Simulation summary

formula & space group & system & method & result & experiment \\
\hline
nickel germanide NiGe4 & P3_121 & - & DFT-r2SCAN & density 6.954 g/cm^3; ⟨dNN⟩ 2.476 Å; lattice parameter a 6.104 Å; unit-cell parameter c 7.754 Å; average distance from the Ge site to its first coordination shell 2.626 Å & - \\
intermetallic TiPtNiCd & I-4m2 & - & DFT-r2SCAN & density 11.43 g/cm^3; ⟨dNN⟩ 2.740 Å; lattice parameter a 4.019 Å; unit-cell parameter c 7.449 Å; average of the 12 shortest interatomic distances from the Cd site 2.774 Å & - \\
Cu2HgPbS3Se & Cc & - & DFT-r2SCAN & density 6.418 g/cm^3; ⟨dNN⟩ 2.375 Å; lattice parameter a 11.34 Å; unit-cell edge length b 8.107 Å; unit-cell parameter c 7.991 Å; β angle of the conventional unit cell 90.28 deg & - \\
RhSn & Pm-3m & - & DFT-r2SCAN & density 10.82 g/cm^3; ⟨dNN⟩ 2.806 Å; lattice parameter a 3.240 Å; closest interatomic contact involving rhodium 2.806 Å & - \\
ordered Si0.5Ge0.5 & Cm & - & DFT-r2SCAN & density 3.630 g/cm^3; ⟨dNN⟩ 2.377 Å; lattice parameter a 10.90 Å; unit-cell edge length b 3.913 Å; unit-cell parameter c 12.97 Å; β angle of the conventional unit cell 90.27 deg & - \\
ordered Au3In0.5Al0.5 & P4/mmm & - & DFT-r2SCAN & density 15.60 g/cm^3; ⟨dNN⟩ 2.866 Å; lattice parameter a 4.139 Å; unit-cell parameter c 8.225 Å; average of the 12 shortest interatomic distances from the Au site 2.921 Å & - \\
AlAs (aluminum arsenide) & I4/mmm & - & DFT-r2SCAN & density 4.651 g/cm^3; ⟨dNN⟩ 2.626 Å; lattice parameter a 3.715 Å; unit-cell parameter c 5.273 Å; average of the 6 shortest interatomic distances from the Al site 2.630 Å & AlAs (F-43m): density 3.73 g/cm³ (300 K) \\
PbCd3S2Se2 & R3m & - & DFT-HSE06 & density 5.414 g/cm^3; ⟨dNN⟩ 2.639 Å; lattice parameter a 4.263 Å; unit-cell parameter c 44.80 Å; average distance from the Pb site to its first coordination shell 2.871 Å & - \\
intermetallic AgAuIn3 & P2/m & - & DFT-r2SCAN & density 9.339 g/cm^3; ⟨dNN⟩ 2.842 Å; lattice parameter a 6.177 Å; unit-cell edge length b 4.605 Å; unit-cell parameter c 8.125 Å; β angle of the conventional unit cell 92.24 deg & - \\
Hf2Sn2SSe7 & P3m1 & - & rev-vdW-DF2 & density 6.441 g/cm^3; ⟨dNN⟩ 2.681 Å; lattice parameter a 3.781 Å; unit-cell parameter c 24.56 Å; average of the 6 shortest interatomic distances from the Sn site 2.717 Å & - \\
tungsten sulfide W2S & C2/m & - & DFT-r2SCAN & density 13.07 g/cm^3; ⟨dNN⟩ 2.470 Å; lattice parameter a 13.59 Å; unit-cell edge length b 3.165 Å; unit-cell parameter c 9.602 Å; β angle of the conventional unit cell 100.4 deg & - \\
platinum silver silicide Pt3AgSi6 & R-3m & - & DFT-r2SCAN & density 8.612 g/cm^3; ⟨dNN⟩ 2.477 Å; lattice parameter a 3.997 Å; unit-cell parameter c 36.03 Å; average of the 8 shortest interatomic distances from the Ag site 2.813 Å & - \\
intermetallic NbCoCu4 & F-43m & +3% biaxial strain in the (001) plane & DFT-r2SCAN & density 8.856 g/cm^3; ⟨dNN⟩ 2.467 Å; minimum first-shell distance around Nb 2.731 Å; maximum first-shell bond length around niobium 2.915 Å; lattice strain perpendicular to the (001) planes -2.477 % & - \\
yttrium iridium boride Y2Ir6B & Fm-3m & +2% biaxial strain in the (001) plane & DFT-r2SCAN & density 15.79 g/cm^3; ⟨dNN⟩ 2.304 Å; minimum first-shell distance around B 2.102 Å; maximum first-shell bond length around boron 2.154 Å; lattice strain perpendicular to the (001) planes -1.727 % & - \\
intermetallic MnCo2PtNi4 & P4/mmm & - & DFT-PBEsol & density 11.15 g/cm^3; ⟨dNN⟩ 2.492 Å; lattice parameter a 3.526 Å; unit-cell parameter c 7.220 Å; average of the 12 shortest interatomic distances from the Co site 2.513 Å & - \\
lanthanum nickel gallium oxide La2NiGaO6 & C2/m & spins alternating (010) planes & DFT-r2SCAN & density 7.154 g/cm^3; ⟨dNN⟩ 2.003 Å & - \\
Mn2IrCo2CuAl2 & I222 & - & DFT-PBEsol & density 9.228 g/cm^3; ⟨dNN⟩ 2.483 Å; lattice parameter a 5.752 Å; unit-cell edge length b 5.803 Å; unit-cell parameter c 11.59 Å & - \\
intermetallic Ta3Cr5 & P4/mmm & - & DFT-r2SCAN & density 12.06 g/cm^3; ⟨dNN⟩ 2.568 Å; lattice parameter a 3.008 Å; unit-cell parameter c 12.22 Å; average of the 8 shortest interatomic distances from the Ta site 2.663 Å & - \\
CrTe3 (chromium tritelluride) & P2_1/m & - & rev-vdW-DF2 & density 6.872 g/cm^3; ⟨dNN⟩ 2.733 Å; lattice parameter a 6.161 Å; unit-cell edge length b 3.640 Å; unit-cell parameter c 9.791 Å; β angle of the conventional unit cell 106.9 deg & - \\
BeHgZn8Se6Te4 & C2 & - & DFT-HSE06 & density 5.653 g/cm^3; ⟨dNN⟩ 2.477 Å; lattice parameter a 5.887 Å; unit-cell edge length b 29.11 Å; unit-cell parameter c 5.886 Å; β angle of the conventional unit cell 90.18 deg & - \\
intermetallic Ru2NiCu5 & C2/m & - & DFT-PBEsol & density 10.04 g/cm^3; ⟨dNN⟩ 2.435 Å; lattice parameter a 5.401 Å; unit-cell edge length b 8.534 Å; unit-cell parameter c 4.870 Å; β angle of the conventional unit cell 121.5 deg & - \\
RuNi2Cu5 & C2/m & - & DFT-r2SCAN & density 9.562 g/cm^3; ⟨dNN⟩ 2.504 Å; lattice parameter a 8.193 Å; unit-cell edge length b 3.549 Å; unit-cell parameter c 7.120 Å; β angle of the conventional unit cell 115.9 deg & - \\
TiAsSe4 & P2/m & - & r2SCAN+D3(BJ) & density 5.343 g/cm^3; ⟨dNN⟩ 2.558 Å; lattice parameter a 6.009 Å; unit-cell edge length b 3.503 Å; unit-cell parameter c 6.478 Å; β angle of the conventional unit cell 90.93 deg & - \\
ZnTeSe4 & P2/c & - & DFT-PBEsol & density 5.303 g/cm^3; ⟨dNN⟩ 2.421 Å; lattice parameter a 5.441 Å; unit-cell edge length b 9.041 Å; unit-cell parameter c 6.642 Å; β angle of the conventional unit cell 102.7 deg & - \\
intermetallic Hf2ReCo3 & P6_3/mmc & - & DFT-r2SCAN & density 14.13 g/cm^3; ⟨dNN⟩ 2.576 Å; lattice parameter a 4.939 Å; unit-cell parameter c 8.008 Å; average of the 6 shortest interatomic distances from the Re site 2.478 Å & - \\
rocksalt mercury sulfide & - & - & DFT-r2SCAN & density 9.129 g/cm^3; ⟨dNN⟩ 2.766 Å; lattice parameter a 5.532 Å; closest interatomic contact involving mercury 2.766 Å & HgS (phase not stated): density 8.1 g/cm³ \\
BaSrCa4P2Bi2 & P4mm & P4mm order with 100% unlike pairs & DFT-HSE06 & density 3.871 g/cm^3; ⟨dNN⟩ 2.922 Å & - \\
CdTiWO6 & P-31c & - & DFT-r2SCAN & density 6.666 g/cm^3; ⟨dNN⟩ 1.972 Å; lattice parameter a 5.136 Å; unit-cell parameter c 9.600 Å; average of the 6 shortest interatomic distances from the W site 1.924 Å & - \\
intermetallic VAg8 & I4/mmm & spins alternating (110) planes & DFT-PBEsol & density 10.18 g/cm^3; ⟨dNN⟩ 2.842 Å & - \\
Zr3PtPdNiAl3 & P-62m & - & DFT-r2SCAN & density 7.718 g/cm^3; ⟨dNN⟩ 2.637 Å; lattice parameter a 7.076 Å; unit-cell parameter c 7.093 Å & - \\
CdSO4 & C2/c & - & DFT-PBEsol & density 4.178 g/cm^3; ⟨dNN⟩ 1.611 Å; lattice parameter a 8.062 Å; unit-cell edge length b 5.312 Å; unit-cell parameter c 7.811 Å; β angle of the conventional unit cell 97.77 deg & CdSO4 (Pmn21): density 4.691 g/cm³ (given as specific gravity) \\
Cs2Rb2HgSb2 & R-3m & - & DFT-PBEsol & density 4.125 g/cm^3; ⟨dNN⟩ 3.307 Å; lattice parameter a 6.268 Å; unit-cell parameter c 31.27 Å; average of the 12 shortest interatomic distances from the Rb site 4.198 Å & - \\